Computed values

crystal & system & theory & remark & result \\
\hline
amorphous oxide with a metal composition of In:Ga:Zn = 3:1:1 & O atom (of a hydroxyl; neighbours Ga at 1.92 Å (which has 6 O), Zn at 2.03 Å (5 O), In at 2.59 Å (6 O); H at 0.984 Å; 0.98 Å from the defect) at interstitial H (charge +1; as a hydroxyl; nearest metals Ga at 2.4 Å, Zn at 2.4 Å, Zn at 2.7 Å, In at 3.0 Å and In at 3.2 Å) & HSE06 on r²SCAN geometries & such values missed their lab check; a learned potential made the glass; the sign means little, as η is near 1 & oxygen-17 quadrupolar coupling C_Q 6.29 MHz; η (EFG) 0.89 \\
α-cristobalite SiO2(101) with 4.9 single silanols per nm² & band of the Si-O stretch of O bonded to Hf and Si (mixed with the Hf-O stretch of O bonded to Hf and Si; one mode per cell) at the reacting site after the step O-H* + Hf(MeCp)2Me(OMe) → O-Hf(MeCp)Me(OMe)* + MeCpH, 1.6 nm² cell & rev-vdW-DF2 & such values missed their lab check in r2SCAN+rVV10; the product may have lower forms & ν̃_harm 1032 1/cm \\
amorphous oxide with a metal composition of In:Ga:Zn = 1:1:4 & O atom (neighbours Ga at 1.96 Å (which has 4 O), Zn at 1.97 Å (4 O), Zn at 2.14 Å (4 O), Zn at 2.14 Å (4 O); 1.78 Å from the defect) at an O vacancy (charge +2; the missing O was bonded to 1 Ga and 3 Zn; nearest metals Ga at 1.8 Å, Zn at 2.0 Å, Zn at 2.3 Å, Zn at 2.5 Å and Ga at 2.9 Å), 1 eV broadening applied, energy calibrant: measured ZnO peak & LAK with a full core hole on r²SCAN geometries & not checked against measurements; a learned potential made the glass & maximum cross section σ$_{max}$ of the sole O K-edge absorption peak 1.18 Mb \\
polar Pca2₁ phase of HfO$_{2}$ with 6.25 cat.% Sr and compensating vacancies on 3.12% of O sites & biaxially strained (-2%) (001) film, single Hf$_{30}$Sr$_{2}$O$_{62}$ SQS, coherent polarization reversal through the tetragonal structure & HSE06 on r²SCAN+rVV10 geometries & not checked against measurements; the tetragonal structure is distorted & polarisation switching barrier 70.9 meV per formula unit \\